{"compound": "NiIr4Y5(110) surface", "space_group": "P4/mmm, #123", "system": "4.7 Å thick film", "method": "GAM", "WF [eV]": 3.16}